DFT results

PBEsol at r2SCAN's lattice predicts that the H$_{i}$–F$_{O}$ pair in α-OSn (P4/nmm) (q = 0, C2 (near-C2v) symmetry) has an average H–Sn bond length over 2 bonds to the defect H of 1.945 Å and an average F–Sn bond length over 2 bonds to the defect F of 2.156 Å.